Simulation summary

A (111)-oriented surface of CsCl-type ScRu (half a plane of Ru termination above Sc) was studied in r²SCAN, where its vacuum work function equals 3.81 eV. A (001)-oriented surface of tetragonal LuCoC (space group No. 131) (half a plane of Lu termination above CoC) was studied in r²SCAN, where its vacuum work function equals 2.10 eV. A (001)-oriented surface of tetragonal BaScCo4P4 (space group No. 123) (half a plane of Ba termination above P) was studied in r²SCAN, where its vacuum work function equals 1.80 eV. A (110)-oriented surface of A15 V3Ga (space group No. 223) (2 V termination above V) was studied in r²SCAN, where its vacuum work function equals 3.77 eV. A (110)-oriented surface of tetragonal ThB4 (space group No. 127) (Th2B2 termination above B) was studied in r²SCAN, where its vacuum work function equals 2.96 eV. Within r²SCAN, a (0001)-oriented surface of Nb2AlC MAX phase (Al termination above Nb) is found to have a vacuum work function of 4.16 eV. Within r²SCAN, a (01-11)-oriented surface of trigonal LiYbCu2P2 (space group No. 164) (Cu termination above P) is found to have a vacuum work function of 4.24 eV. A (021)-oriented surface of orthorhombic WP2 (half a plane of P termination above P and W) was studied in r²SCAN, where its vacuum work function equals 5.07 eV. A (001)-oriented surface of orthorhombic WGe2 (space group No. 62) (Ge termination above Ge) was studied in r²SCAN, where its vacuum work function equals 4.72 eV. Within r²SCAN, the (101) surface of BaAg (space group Pnma) (ending in Ba over Ba and Ag) is found to have a vacuum work function of 2.19 eV. Within r²SCAN, the (001) surface of DyOs2Si2 (space group I4/mmm) (ending in half a plane of Dy over Si) is found to have a vacuum work function of 2.54 eV. Within r²SCAN, a (001)-oriented surface of orthorhombic Sc5TiZn6 (space group No. 65) (3 Sc termination above 3 Zn) is found to have a vacuum work function of 3.33 eV. The (01-12) surface of NiCr3(SO4)6 (space group R3) (ending in half a plane of O over O) was studied in r²SCAN, where its vacuum work function equals 8.00 eV. Within r²SCAN, a (10-10)-oriented surface of hexagonal Sc2Al (space group No. 194) (ScAl termination above 2 Sc) is found to have a vacuum work function of 3.72 eV. The (001) surface of Ba3Pt4In4 (space group Immm) (ending in BaPt2 over Ba) was studied in r²SCAN, where its vacuum work function equals 3.12 eV. Within r²SCAN, a (101)-oriented surface of tetragonal Pt5GaP (space group No. 123) (Pt termination above Pt and GaP) is found to have a vacuum work function of 4.95 eV. A (11-20)-oriented surface of rhombohedral La3Pt4 (space group No. 148) (La termination above 2 Pt) was studied in r²SCAN, where its vacuum work function equals 2.57 eV. Within r2SCAN+rVV10, the (100) surface of ThBi (space group Pm-3m) (ending in half a plane of Th over Bi) is found to have a vacuum work function of 3.06 eV. A (110)-oriented surface of cubic PtSnTe (space group No. 198) (half a plane of Te termination above Pt2SnTe) was studied in r²SCAN, where its vacuum work function equals 4.90 eV. Within r²SCAN, the (110) surface of Sr8Rh5 (space group Pm-3m) (ending in Sr3Rh2 (out of Sr4Rh2) over Sr4Rh3) is found to have a vacuum work function of 2.53 eV. A (0001)-oriented surface of hexagonal HoIrIn (space group No. 189) (Ho3Ir termination above Ir2In3) was studied in r²SCAN, where its vacuum work function equals 3.33 eV. A (110)-oriented surface of monoclinic AgGe2As3 (space group No. 9) (As termination above Ag) was studied in r²SCAN, where its vacuum work function equals 4.61 eV. Within r²SCAN, a (10-10)-oriented surface of hexagonal ScMn6Ge6 (space group No. 191) (2 Ge termination above 4 Mn) is found to have a vacuum work function of 4.53 eV. A (100)-oriented surface of tetragonal CaHf2Rh3 (space group No. 123) (CaHf2 termination above 3 Rh) was studied in r²SCAN, where its vacuum work function equals 3.59 eV.